DFT results

HSE06 run on Y₇AlTcSi₇O₂₈ (P1, no. 1) finished: calculated energy gap = 3.7 eV
r2SCAN run on Mn4GaB4 (Immm) finished: maximum atomic magnetic moment μ_max = 2.73 μB, magnetisation μ0M = 1.40 T, magnitude of the spin polarization at the Fermi level = 15 %, energy by which FM order is favored over the best competing order = 5 meV per magnetic atom
r2SCAN run on Ta₄WGe₃ (I4/mcm, no. 140) finished: magnetic moment = 0.0 μ_B/atom
HSE06+D3 run on LaMgNTe (R3m) finished: enthalpy of formation = -1.4 eV atom⁻¹
r2SCAN+rVV10 run on Zn₂₆SnTe₂₇ (P3m1, no. 156) finished: enthalpy of formation = -0.5 eV atom⁻¹
r2SCAN+U+rVV10 run on TiVO₄(OH) (Cc, no. 9) finished: density = 3.06 g/cc, formation energy ΔEcp relative to the most competing phases = 19 meV/atom
r2SCAN run on MgAu₂O₄ (C2/c, no. 15) finished: density = 9.60 g/cc, formation energy ΔEcp relative to the most competing phases = -16 meV/atom, atomization energy per atom = 3.78 eV atom⁻¹
HSE06 run on ZnAlON (P41) finished: calculated minimum direct energy gap = 3.51 eV
r2SCAN+U run on RbNiO2 (I-42d) finished: shear elastic modulus = 26 GPa, E = 69 GPa
r2SCAN+rVV10 run on Sr₇Cd₄As₄Te₅ (R3̄m, no. 166), neutral Te monovacancy finished: net magnetic moment of the vacancy supercell relative to the pristine supercell = 0.98 μB
r2SCAN run on Mn₂GaC MAX phase finished: V/N = 11 A^3/atom
r2SCAN run on TiW₇ (P4/mmm, no. 123), (113) surface finished: γ_surf = 3.7 J/m^2